First-principles data

When the gas-phase reaction BCl2(dmae) → BCl2 + dmae (dmae: 2-dimethylaminoethoxo) is calculated with r2SCAN-D4//PBE0-D3(BJ) (remark: not checked against measurements), the bond dissociation enthalpy at 298 K is 557.0 kJ/mol.

We ran PBE0-D3(BJ) on the gas-phase reaction SnCl3(NH2) → SnCl3 + NH2 (remark: not checked against measurements) and found that its bond dissociation enthalpy at 298 K is 285.2 kJ/mol and its reaction entropy at 298 K and 1 bar is 150 J/(mol K).

We ran PBE0-D3(BJ) on the gas-phase reaction GaEt3(NCMe) → GaEt3 + MeCN (NCMe: acetonitrile) (remark: this method missed its lab check) and found that its bond dissociation enthalpy at 298 K is 43.6 kJ/mol and its reaction entropy at 298 K and 1 bar is 134 J/(mol K).

We ran r2SCAN-D4//PBE0-D3(BJ) on the gas-phase reaction ZnCl(NH2) → Zn(NH2) + Cl and found that its bond dissociation enthalpy at 298 K is 444.3 kJ/mol.

When the gas-phase reaction Cr(CO)5(py) → Cr(CO)4(py) + CO (py: pyridine) is calculated with PBE0-D3(BJ) (remark: this method missed its lab check), the bond dissociation enthalpy at 298 K is 161.5 kJ/mol and the reaction entropy at 298 K and 1 bar is 174 J/(mol K).

We ran r2SCAN-D4//PBE0-D3(BJ) on the gas-phase reaction SiMe3Br → SiMe2Br + Me and found that its bond dissociation enthalpy at 298 K is 354.9 kJ/mol.

We ran CCSD(T)//PBE0-D3(BJ) on the gas-phase reaction Si(iBu)(NMe2)3 → Si(NMe2)3 + iBu and found that its bond dissociation enthalpy at 298 K is 372.9 kJ/mol.

We ran CCSD(T)//PBE0-D3(BJ) on the gas-phase reaction HfCl3(OH) → HfCl3 + OH (remark: not checked against measurements) and found that its bond dissociation enthalpy at 298 K is 561.6 kJ/mol.

We ran CCSD(T)//PBE0-D3(BJ) on the gas-phase reaction Cr(CO)5(NMe3) → Cr(CO)5 + NMe3 (remark: the program warned about an electronic state) and found that its bond dissociation enthalpy at 298 K is 143.6 kJ/mol.

When the gas-phase reaction ZnMe(OEt) → ZnMe + OEt is calculated with r2SCAN-D4//PBE0-D3(BJ) (remark: not checked against measurements), the bond dissociation enthalpy at 298 K is 344.4 kJ/mol.

When the gas-phase reaction CrCl → Cr + Cl is calculated with ωB97M(2)//PBE0-D3(BJ), the bond dissociation enthalpy at 298 K is 381.3 kJ/mol.

When the gas-phase reaction Y(nPr)Cl2 → YCl2 + nPr is calculated with ωB97M(2)//PBE0-D3(BJ) (remark: not checked against measurements), the bond dissociation enthalpy at 298 K is 276.1 kJ/mol.

We ran r2SCAN-D4//PBE0-D3(BJ) on the gas-phase reaction TiCpEt3 → TiCpEt2 + Et and found that its bond dissociation enthalpy at 298 K is 198.7 kJ/mol.

When the gas-phase reaction IrCl → Ir + Cl is calculated with ωB97M(2)//PBE0-D3(BJ) (remark: not checked against measurements; spin-orbit coupling is treated only roughly), the bond dissociation enthalpy at 298 K is 337.6 kJ/mol.

We ran PBE0-D3(BJ) on the gas-phase reaction SnMe3(SiCl3) → SnMe3 + SiCl3 and found that its bond dissociation enthalpy at 298 K is 284.7 kJ/mol and its reaction entropy at 298 K and 1 bar is 177 J/(mol K).

When the gas-phase reaction Bi(OEt)3 → Bi(OEt)2 + OEt is calculated with ωB97M(2)//PBE0-D3(BJ) (remark: not checked against measurements), the bond dissociation enthalpy at 298 K is 278.6 kJ/mol.

When the gas-phase reaction SeMe(NHMe) → SeMe + NHMe is calculated with r2SCAN-D4//PBE0-D3(BJ) (remark: not checked against measurements), the bond dissociation enthalpy at 298 K is 201.2 kJ/mol.

When the gas-phase reaction Zn(OMe)2 → Zn(OMe) + OMe is calculated with CCSD(T)//PBE0-D3(BJ) (remark: not checked against measurements), the bond dissociation enthalpy at 298 K is 358.7 kJ/mol.

We ran PBE0-D3(BJ) on the gas-phase reaction GaMe2(NCO) → GaMe2 + NCO (remark: not checked against measurements) and found that its bond dissociation enthalpy at 298 K is 448.7 kJ/mol and its reaction entropy at 298 K and 1 bar is 157 J/(mol K).

We ran r2SCAN-D4//PBE0-D3(BJ) on the gas-phase reaction W(CO)5(PEt3) → W(CO)5 + PEt3 (remark: this method missed its lab check) and found that its bond dissociation enthalpy at 298 K is 228.2 kJ/mol.

We ran ωB97M-V//PBE0-D3(BJ) on the gas-phase reaction SnCl2(OiPr)2 → SnCl2(OiPr) + OiPr (remark: not checked against measurements) and found that its bond dissociation enthalpy at 298 K is 310.8 kJ/mol, its Gibbs energy change on reaction at 298 K and 1 bar is 249 kJ/mol, its Gibbs energy change on reaction at 500 K and 1 bar is 204 kJ/mol and its Gibbs energy change on reaction at 700 K and 1 bar is 160 kJ/mol.

We ran PBE0-D3(BJ) on the gas-phase reaction Fe(CO)4(CNMe) → Fe(CO)4 + CNMe (CNMe: methyl isocyanide) (remark: this method missed its lab check; a ground state's spin is unsure) and found that its bond dissociation enthalpy at 298 K is 176.6 kJ/mol and its reaction entropy at 298 K and 1 bar is 168 J/(mol K).

We ran CCSD(T)//PBE0-D3(BJ) on the gas-phase reaction SnMe3(OMe) → SnMe2(OMe) + Me and found that its bond dissociation enthalpy at 298 K is 289.9 kJ/mol.

We ran CCSD(T)//PBE0-D3(BJ) on the gas-phase reaction IrCl3 → IrCl2 + Cl (remark: not checked against measurements; spin-orbit coupling is treated only roughly; the program warned about an electronic state) and found that its bond dissociation enthalpy at 298 K is 211.8 kJ/mol.

We ran r2SCAN-D4//PBE0-D3(BJ) on the gas-phase reaction SeH(NEtMe) → SeH + NEtMe (remark: not checked against measurements) and found that its bond dissociation enthalpy at 298 K is 180.6 kJ/mol.

When the gas-phase reaction GaCl2(OMe) → GaCl(OMe) + Cl is calculated with PBE0-D3(BJ) (remark: not checked against measurements), the bond dissociation enthalpy at 298 K is 403.3 kJ/mol and the reaction entropy at 298 K and 1 bar is 140 J/(mol K).

We ran ωB97M-V//PBE0-D3(BJ) in PySCF on the gas-phase reaction Pd(acac)2 → Pd(acac) + acac (acac: acetylacetonato) (remark: not checked against measurements; unsure, as CCSD(T) disagrees) and found that its bond dissociation enthalpy at 298 K is 323.8 kJ/mol.

We ran PBE0-D3(BJ) on the gas-phase reaction InMe2(Me-amd) → InMe(Me-amd) + Me (Me-amd: N,N'-dimethylacetamidinato) (remark: not checked against measurements) and found that its bond dissociation enthalpy at 298 K is 264.5 kJ/mol and its reaction entropy at 298 K and 1 bar is 159 J/(mol K).

We ran ωB97M-V//PBE0-D3(BJ) on the gas-phase reaction NiMe2(cod) → NiMe(cod) + Me (cod: 1,5-cyclooctadiene) (remark: unsure, as CCSD(T) disagrees) and found that its bond dissociation enthalpy at 298 K is 174.2 kJ/mol, its Gibbs energy change on reaction at 298 K and 1 bar is 118 kJ/mol, its Gibbs energy change on reaction at 500 K and 1 bar is 81 kJ/mol and its Gibbs energy change on reaction at 700 K and 1 bar is 45 kJ/mol.

We ran PBE0-D3(BJ) on the gas-phase reaction Sn(dmap)2 → Sn(dmap) + dmap (dmap: 1-dimethylamino-2-propoxo) (remark: not checked against measurements) and found that its bond dissociation enthalpy at 298 K is 365.5 kJ/mol and its reaction entropy at 298 K and 1 bar is 230 J/(mol K).

We ran r2SCAN-D4//PBE0-D3(BJ) on the gas-phase reaction W(C6H6)(CO)3 → W(CO)3 + C6H6 (remark: not checked against measurements) and found that its bond dissociation enthalpy at 298 K is 307.9 kJ/mol.

When the gas-phase reaction Hf(OMe)4(thf) → Hf(OMe)4 + THF (thf: tetrahydrofuran) is calculated with ωB97M-V//PBE0-D3(BJ) (remark: not checked against measurements), the bond dissociation enthalpy at 298 K is 56.7 kJ/mol, the Gibbs energy change on reaction at 298 K and 1 bar is 7 kJ/mol, the Gibbs energy change on reaction at 500 K and 1 bar is -27 kJ/mol and the Gibbs energy change on reaction at 700 K and 1 bar is -60 kJ/mol.